RPBE predicts that rhombohedral Co3Cu3Sn2 (R3m) has a density of states N(E) averaged over approximately EF ± 0.2 eV of 0.717 states/eV per atom, a spin polarisation of the electronic states near the Fermi level of -40.17 % and a maximum local spin moment of 1.469 μ_B.
DFT-PBEsol predicts that orthorhombic Al2Cu3Ni3 (Pmm2) (cell parameters taken from Ni3Cu3Sn2) has a density of states N(E) averaged over approximately EF ± 0.2 eV of 0.562 states/eV per atom.